First-principles data

crystal; symmetry; theory; result
CsLiZnSe2; I-4m2, tetragonal; PBEsol; "lowest zone-centre optic mode frequency (negative when imaginary) 59.16 1/cm; relative permittivity ε_r (electronic contribution, averaged over directions) 5.391; static refractive index n(0) averaged over directions 2.322"
In4BP2Sb3; R3m, rhombohedral; LDA; heat of formation 0.1 eV/atom